- dissociation of adsorbed AlH2(acac) into adsorbed AlH2 and adsorbed acetylacetonate on the (0001) surface of Ru, acac: acetylacetonate: r2SCAN+rVV10//rev-vdW-DF2 (remark: the same calculation in rev-vdW-DF2 missed its lab check) activation barrier from the adsorbed reactant 1.77 eV, energy of the transition state relative to the gas-phase reactant -2.25 eV